{"compound": "Be2BO3H", "space_group": "R-3c, #167", "method": "PBEsol", "remark": "doubtful", "conduction-band effective mass [m₀]": 2.93}
{"compound": "Rb6Fe2O5", "space_group": "Cm", "method": "r²SCAN", "conduction-band effective mass [m₀]": 0.71}
{"compound": "molybdenum tungsten nitride MoWN4", "space_group": "P-6m2, #187", "system": "+3% (11-20) biaxial strain", "method": "revTPSS", "conduction-band effective mass [m₀]": 0.47}
{"compound": "rubidium magnesium cadmium fluoride Rb2MgCdF6", "space_group": "Fm-3m, #225", "system": "+1% (001) biaxial strain", "method": "r²SCAN", "conduction-band effective mass [m₀]": 0.55}
{"compound": "Sr2Cu2MgO2Se2", "space_group": "I4/mmm, #139", "system": "at p = 8 GPa", "method": "PBEsol", "conduction-band effective mass [m₀]": 0.21}
{"compound": "SrFe2O4", "space_group": "Imma", "method": "r²SCAN", "conduction-band effective mass [m₀]": 1.30}
{"compound": "ilmenite-type ZnGeO3", "method": "r²SCAN", "conduction-band effective mass [m₀]": 0.25}
{"compound": "monoclinic benzene (C6H6)", "space_group": "P21/c, #14", "method": "r2SCAN+D3(BJ)", "conduction-band effective mass [m₀]": 1.42}
{"compound": "scandium titanium vanadium oxide Sc2TiVO6", "space_group": "R3, #146", "method": "PBEsol", "remark": "not the ground state; doubtful: the gap is so narrow that the bands may be inverted", "conduction-band effective mass [m₀]": 1.98}
{"compound": "Kr", "space_group": "Im-3m, #229", "method": "LDA (VWN)", "conduction-band effective mass [m₀]": 0.52, "experiment": "Kr (solid, Fm-3m): electron mass = 0.5 m_e (from Wannier series of methyl iodide impurity, impurity absorption spectra)"}
{"compound": "BaHTeI", "space_group": "P63mc, #186", "method": "PBEsol+D3(BJ)", "conduction-band effective mass [m₀]": 0.70}
{"compound": "C6H12Se2", "space_group": "P-1, #2", "method": "HSE06+D3(BJ)", "conduction-band effective mass [m₀]": 2.40}